At the PBE level, cubic LaAg2Sn [Fm-3m] shows a calculated band gap of 0.00 eV.
At the r²SCAN level, rhombohedral Ti5Ta2B10N2 [R-3m] shows an enthalpy of formation of -1.16 eV/atom.
According to r²SCAN, orthorhombic ScTi2Se4 [Cmmm] has an atomic volume of 21.4 A^3/atom.
At the r2SCAN+D4 level, triclinic SbI3Br2Cl6 [P-1] shows a ρ_calc of 3.57 g cm⁻³ and an energy above the convex hull of competing phases of -5 meV/atom.
According to r2SCAN+rVV10, K2NiF4-type rubidium tetrachlorocadmate has an enthalpy of formation of -1.95 eV/atom.
At the r²SCAN level, La3Fe2Mo2O12 [P1] (remark: the magnetic order is undecided) shows a maximum on-site magnetic moment of 3.62 μ_B, a magnetization of 0.34 T, a modulus of the electron spin polarization P(EF) of 100 % and a magnetic energy difference ΔE = E_other − EFM (lowest-energy other order) of 3 meV per magnetic atom.
At the r2SCAN+rVV10 level, tetragonal SbOCl (antimonyl chloride) [P4/nmm] shows a net spin moment of 0.00 μB per atom.
At the r²SCAN level, cadmoindite (cadmium indium sulfide) shows a net spin moment of 0.00 μB per atom.
According to r²SCAN, Y12Co3Ni4 [R3] has a ρ_calc of 5.48 g cm⁻³, an energy above the convex hull of competing phases of 85 meV/atom, an E_coh of 4.45 eV/atom and a N(EF) of 0.88 per eV per atom.
At the r²SCAN level, cubic Cs3AuO (cesium auride oxide) [Pm-3m] shows a ρ_calc of 5.23 g cm⁻³, an energy above the convex hull of competing phases of 81 meV/atom and an E_coh of 2.43 eV/atom.
At the r2SCAN+D4 level, monoclinic S2O3Br3 [C2] shows a calculated direct gap Eg^dir of 1.90 eV.
According to r²SCAN, cubic ordered Cs0.5K0.5SnF3 [Fm-3m] has a ρ_calc of 4.18 g cm⁻³, an energy above the convex hull of competing phases of 181 meV/atom and an E_coh of 3.86 eV/atom.
According to r²SCAN, orthorhombic LiScSiO4 [Pmn21] has an electronic contribution to the dielectric constant from r2SCAN of 3.23.
At the r²SCAN level, ZrPtAs [F-43m] (no spin) shows a ρ_calc of 9.88 g cm⁻³, an E_coh of 5.58 eV/atom and a N(EF) of 1.45 per eV per atom.
According to r2SCAN+D4, orthorhombic AgPaSe3 [Cmc21] has an atomic volume of 24.9 A^3/atom.
According to r²SCAN, orthorhombic EuGaBS4 [I222] has a maximum on-site magnetic moment of 6.87 μ_B, a magnetization of 0.55 T and a magnetic energy difference ΔE = E_other − EFM (lowest-energy other order) of 1 meV per magnetic atom.